RuF₂ + H⁻ channel of DEA to gaseous RuHF₂ by B2GP-PLYP-D3(BJ)//ωB97X-D3(BJ) (remark: not checked against measurements) → thermochemical reaction threshold ΔE(0 K) 1.71 eV
H-terminated Si$_{0.5}$Ge$_{0.5}$(100)-(2×1) surface with one H per dimer atom, etch step (*Ge)(*Si)SiH2 + H(g) → (*Si)SiH3 + *Ge• (H• breaking the Si-Ge back bond, from the Si side; once the site has reacted with 1 H2), Si site starting with two Si–H bonds (1.49, 1.49 Å), one Si–Si bond (2.35 Å) and one Si–Ge bond (2.39 Å), 1.22 nm² periodic cell by r2SCAN+rVV10 (remark: not checked against measurements; one random arrangement of the alloy) → reaction energy relative to the separated reactants -1.18 eV
wurtzite AlN with Lu on 33.3% of the cation sites, (0001) film at +2% biaxial strain, one quasi-random Al32Lu16N48 cell, lowest unconstrained path found for polarization reversal in 48 formula units by DFT (LDA) (remark: not checked against measurements) → switching barrier E$_{b}$ 49.3 meV per formula unit
bare (111) surface of cubic bixbyite Y$_{2}$O$_{3}$, O atom (in ClMoO2; bonded to Mo) of reacted MoO2Cl2 (split into ClMoO2 (on O and Y) and Cl (on Y)), 0.52 nm⁻² coverage by PBEsol ΔSCF on r2SCAN+rVV10 geometries (remark: not checked against measurements; other products may be lower) → O 1s CLS vs. Mo-bonded O in gas-phase MoO$_{2}$Cl$_{2}$ -2.90 eV
the reaction CH2NH* → CHNH* + H* on Ir(111) by rev-vdW-DF2 (remark: not checked against measurements) → Δ$_{r}$E for separately adsorbed species -0.17 eV
amorphous InGaZnO4 of low density (4.75 g/cm³), In atom (neighbours O at 2.05, 2.09, 2.10 and 2.11 Å; nearest metal Ga at 2.96 Å; 2.01 Å from the defect) at an O vacancy (charge +1; the missing O was bonded to 3 In; nearest metals In at 1.8 Å, In at 2.0 Å, In at 2.2 Å, Zn at 3.2 Å and Zn at 3.4 Å) by DFT-r2SCAN (remark: not checked against measurements; a learned potential made the glass; this method's Ga and In couplings were 30 to 70% too small in two measured radicals; the isotropic part lacks core polarization; this form is never the stable one in HSE06) → a$_{iso}$(¹¹⁵In) 501 MHz, ¹¹⁵In HFCC (smallest-magnitude principal component) 465 MHz, principal hyperfine parameter A$_{ii}$ of ¹¹⁵In (second largest in magnitude) 467 MHz, principal ¹¹⁵In hyperfine coupling constant of greatest magnitude 571 MHz
gas-phase dissociative electron attachment e⁻ + AcOEt → OEt⁻ + CH3CO, parent molecule: ethyl acetate by ωB97M-V//ωB97X-D3(BJ) (remark: not checked against measurements) → thermochemical reaction threshold ΔE(0 K) 2.62 eV
Al$_{3}$Sc (Pm$\bar{3}$m), suspended (111)-oriented film, 3.07 nm in thickness,, 13 monolayers by DFT-r2SCAN → DOS at E$_{F}$ 0.316 states/(eV atom)
Si substituting for Co at the Σ11 (113)[1-10] symmetric tilt grain boundary in fluorite CoSi2, most stable site, one antisite atom per 0.94 nm² by DFT-r2SCAN → minimum Si-Co separation at the Si antisite 2.22 Å, distance from the Si antisite atom to the nearest other Si atom 2.31 Å, Si-antisite Bader charge -0.15 e, volume of the Voronoi cell centred on the Si antisite atom 13.2 Å^3
Ru$_{2}$Si (Pnma), V_RuV_Si by r2SCAN + transition-state theory with r2SCAN vibrations (remark: this method missed its lab check on diffusion in compounds; its lowest form is 2 × Ru vacancy plus Ru on Si's site; a lower path may exist; uses lower magnetic states in which it wasn't relaxed) → log10 D$_{d}$ ∥ c (defect diffusivity in cm²/s, T = 300 °C) -19.8
Sb(SiMe3)3 adsorbed on bare Cu(111), molecularly adsorbed at 0.67 per nm² by vdW-DF2 → d$_{min}$(Sb_ads-Cu_surf) 2.83 Å
Ni adatom on Al-terminated D513 Ni2Al3(10-10), ideal bulk truncation, energetically most favorable termination by DFT-r2SCAN (remark: this method missed its lab check on pure metals' adatoms; a lower form of the defect may exist; uses lower magnetic states in which it wasn't relaxed) → migration energy barrier in the [010] direction 1.20 eV, effective diffusion barrier along [010], formation energy plus migration barrier, stoichiometric crystal at 300 °C 2.30 eV, E$_{m}$ (⊥ [010]) 1.32 eV, effective diffusion barrier across [010], formation energy plus migration barrier, stoichiometric crystal at 300 °C 2.42 eV, saddle-point energy for migration across [010] relative to the path's lowest metastable state 0.57 eV
oxygen vacancy (V_O) close to the interface between amorphous HfO$_{2}$ and amorphous InGa$_{3}$Zn$_{2}$O$_{8}$, 6.3 Å into the amorphous InGa3Zn2O8 from interface 2, total charge +1, reaction: H in the O vacancy → the vacancy + H on a nearby anion by DFT-r2SCAN (remark: one path at one site in one model; not checked against measurements) → forward activation energy 1.24 eV, reverse activation energy 1.87 eV, ΔE = E$_{final}$ − E$_{initial}$ -0.63 eV
the reaction Rh(Cp)* → Rh* + (Cp)* on Si-terminated MnP-type RhSi(011) (axes b < a < c) by rev-vdW-DF2 (remark: DFT didn't follow the whole path) → transition-state Rh–C bond length for the bond being broken 2.13 Å, magnitude of the imaginary frequency at the transition state in the rigid-slab approximation 32 cm^-1, net atomic Bader charges summed over the adsorbate in the transition state -0.78 e, change in forward activation energy on including zero-point energy -0.05 eV
amorphous In$_{2}$O$_{3}$, O atom (bonded to 4 In; 3.37 Å from the defect) at an O vacancy holding one H (charge +1; as H on metal; the missing O was bonded to 4 In; nearest metals In at 2.2 Å, In at 2.2 Å, In at 2.4 Å, In at 2.6 Å and In at 3.6 Å) by HSE06 on r2SCAN geometries (remark: such values missed their lab check; a learned potential made the glass; includes a lasting rearrangement of the glass) → ¹⁷O quadrupolar coupling constant C_Q -1.80 MHz
freestanding (110)-oriented Hf$_{0.5}$Zr$_{0.5}$O$_{2}$ thin film 8 cation layers thick, cut from the ferroelectric orthorhombic Pca2_1 phase, spontaneous polarization along c, Hf and Zr on alternating atomic planes, 2:1 Cl-for-O exchange, 1 O replaced per 37 Å² of each surface by r2SCAN+rVV10 (remark: not checked against measurements) → mean nearest-neighbor cation–anion distance in cation layer 1 from the surface (two-face average) 2.165 Å, mean nearest-neighbor cation–anion distance in cation layer 2 from the surface (two-face average) 2.127 Å, mean nearest-neighbor cation–anion distance in cation layer 3 from the surface (two-face average) 2.137 Å, mean nearest-neighbor cation–anion distance in cation layer 4 from the surface (two-face average) 2.136 Å